DFT results

Q: What does PBEsol give for Mn7Fe9 (Pm-3m)?
A: The N(E) within ~0.4 eV of E_F is 1.289 states/eV per atom, the near-E_F spin polarization is 51.65 % and the maximum spin magnetic moment on a single atom is 2.154 Bohr magnetons.